When SiSe2 (I-42d, #122) (+1.2% (001) biaxial strain) is calculated with r2SCAN meta-GGA, the E(ε) − E(0) is 0.451 meV per atom and the ⟨σ∥⟩ (tension positive) is 0.255 GPa.
When HgTl2SiSe4 (I-42m, #121) (+1.5% (100) biaxial strain) is calculated with PET-OMat-S (machine-learned potential), the E(ε) − E(0) is 1.970 meV per atom and the ⟨σ∥⟩ (tension positive) is 0.716 GPa.
When Ga2Ag3Ca (Cmmm, #65) (-2% (001) biaxial strain) is calculated with MACE-MPA-0 (machine-learned potential), the E(ε) − E(0) is 5.590 meV per atom and the ⟨σ∥⟩ (tension positive) is -2.322 GPa.
We ran GGA-PBEsol on cubic BaSi2 (+1.5% strain along the [001] axis, no transverse cell relaxation) and found that its E(ε) − E(0) is 1.522 meV per atom and its σ_uniaxial (tensile > 0) is 1.288 GPa.